r2SCAN gives an O atom (bonded to 2 In and 2 Zn; 3.97 Å from the defect) at an O vacancy (charge 0; the missing O was bonded to 1 Ga and 2 Zn; nearest metals Ga at 1.6 Å, Zn at 1.7 Å, Zn at 2.1 Å, Zn at 2.9 Å and Ga at 3.0 Å) in low-density a-InGaZnO$_4$ (ρ = 5.24 g/cm³) (remark: not checked against measurements; a learned potential made the glass; includes a lasting rearrangement of the glass; with the core hole its sign may differ) an O 1s XPS binding energy shift (initial-state approximation) referenced to the mean of all O sites in the defect-free film of -0.32 eV and an initial-state ΔBE(O 1s) vs. the same atom without the defect of 0.13 eV.